DFT results

## Pb8Ti8O23 (space group Pm), (10-2) face
r2SCAN+U results
remark: may be polar
γ_surf: 0.9 J/m²

## HfTaZnGa4Ge (space group Pmm2), (111) surface
r2SCAN meta-GGA results
γ_surf: 1.5 J/m²

## La2In2BiSb3 (space group Pm), (10-2) face
r2SCAN+rVV10 results
γ_surf: 0.8 J/m²

## KZnAs (space group P63/mmc), (11-22) face
r2SCAN+rVV10 results
γ_surf: 0.7 J/m²

## W2Si3As3SeS3 (space group P-6), (11-25) face
r2SCAN+rVV10 results
remark: may be polar
γ_surf: 1.0 J/m²

## Be10O7N2 (space group R3m), (11-20) face
r2SCAN meta-GGA results
γ_surf: 1.6 J/m²

## PoTe (space group P3221), (01-11) surface
r2SCAN+rVV10 results
γ_surf: 0.3 J/m²

## MnScGaS4 (space group Pnma), (201) face
r2SCAN meta-GGA results
γ_surf: 0.7 J/m²

## CsTaBr6 (space group R-3), (12-32) face
r2SCAN+rVV10 results
γ_surf: 0.2 J/m²

## Hf2Ni (space group Fd-3m), (111) surface, no spin
r2SCAN meta-GGA results
γ_surf: 2.1 J/m²

## Cs6SBr (space group C2/m), (10-1) face
r2SCAN+rVV10 results
remark: perhaps lowered by a distortion
γ_surf: 0.1 J/m²

## coesite (SiO2) (space group C2/c), (13-1) surface
r2SCAN meta-GGA results
γ_surf: 2.1 J/m²
experiment: SiO2 (amorphous): mean surface energy 0.259 J/m² (296 K, heat of solution)